Simulation summary

Within r2SCAN+rVV10, Zr2Ni3ZnGa2 (space group P-4m2) is found to have a magnetic moment of 0.00 Bohr magnetons per atom.

UTc2B6 (space group R-3m) was studied in r2SCAN (remark: the magnetic order is undecided), where its magnetic moment equals 0.00 Bohr magnetons per atom.

H2O2 (hydrogen peroxide) (space group P4_12_12) was studied in r2SCAN+rVV10, where its magnetic moment equals 0.00 Bohr magnetons per atom.

Within r2SCAN+U, Lu2Mo2O7 (space group I41/a) is found to have a magnetic moment of 0.36 Bohr magnetons per atom.

Mn2NiGe (space group P4/mmm) was studied in r2SCAN, where its magnetic moment equals 0.00 Bohr magnetons per atom.

Within r2SCAN, Na5FeO3 (space group Ama2) is found to have a magnetic moment of 0.00 Bohr magnetons per atom.

Within r2SCAN, Ni4ZnIn (space group Amm2) is found to have a magnetic moment of 0.11 Bohr magnetons per atom.

MgMn3Te4 (space group P-4m2) was studied in r2SCAN+rVV10, where its magnetic moment equals 0.00 Bohr magnetons per atom.

Lu3YMg2Cd2 (space group P-4m2) was studied in r2SCAN, where its magnetic moment equals 0.00 Bohr magnetons per atom.

Within r2SCAN+U, MgGaCrO4 (space group P-4m2) is found to have a magnetic moment of 0.00 Bohr magnetons per atom.

Within r2SCAN, LaCd5Sb4 (space group P-3m1) is found to have a magnetic moment of 0.00 Bohr magnetons per atom.

Within r2SCAN+rVV10, half-Heusler ScPdBi (space group F-43m) is found to have a magnetic moment of 0.00 Bohr magnetons per atom.

Within r2SCANh, BaCu2O2 (space group I4_1/amd) is found to have a magnetic moment of 0.00 Bohr magnetons per atom.

TlSbTe2 (thallium antimony telluride) (space group R-3m) was studied in r2SCAN+rVV10, where its magnetic moment equals 0.00 Bohr magnetons per atom.

Within r2SCAN, NpVB4 (space group P6/mmm) is found to have a magnetic moment of 0.00 Bohr magnetons per atom.

Within r2SCAN, RbSrCd4 (space group Imm2) is found to have a magnetic moment of 0.00 Bohr magnetons per atom.

Na2RuIrO6 (space group R3) was studied in r2SCAN+rVV10 (remark: the magnetic order is undecided), where its magnetic moment equals 0.00 Bohr magnetons per atom.

BaB2O4 (space group Imma) was studied in r2SCAN, where its magnetic moment equals 0.00 Bohr magnetons per atom.

Within r2SCAN, USbP (space group P4/nmm) is found to have a magnetic moment of 0.00 Bohr magnetons per atom.

Within HSE06+D3, IrPSe (space group Pca2_1) is found to have a magnetic moment of 0.00 Bohr magnetons per atom.

Rb2Pt3Se4 (space group R-3m) was studied in HSEsol, where its magnetic moment equals 0.00 Bohr magnetons per atom.

Within r2SCAN+rVV10, MgMnCrSe3 (space group Cm) is found to have a magnetic moment of 0.00 Bohr magnetons per atom.

MgPdCuAu (space group P4/nmm) was studied in r2SCAN, where its magnetic moment equals 0.00 Bohr magnetons per atom.

Within r2SCANh, MnFeNbO6 (space group R3) is found to have a magnetic moment of 0.22 Bohr magnetons per atom.

LaPd2Al2 (space group P4/nmm) was studied in PBEsol, where its magnetic moment equals 0.00 Bohr magnetons per atom.

Within r2SCAN+rVV10, Co3Fe2O5(OH)5 (space group P1) is found to have a magnetic moment of 0.00 Bohr magnetons per atom.

Li2Ni3GeO6 (space group P2/m) was studied in r2SCAN+U, where its magnetic moment equals 0.00 Bohr magnetons per atom.

Co2SiP (space group P21/c) was studied in r2SCAN, where its magnetic moment equals 0.00 Bohr magnetons per atom.

Within r2SCAN+U+rVV10, MgMnF4 (space group P2_1/c) is found to have a magnetic moment of 0.00 Bohr magnetons per atom.

Within HSE06, VO2(M1) (space group P21/c) is found to have a magnetic moment of 0.33 Bohr magnetons per atom.

NpPt15Al4 (space group P4/mmm) was studied in PBEsol (remark: the magnetic order is undecided), where its magnetic moment equals 0.00 Bohr magnetons per atom.

Na2S2O6 (sodium dithionate) (space group P321) was studied in r2SCAN, where its magnetic moment equals 0.00 Bohr magnetons per atom.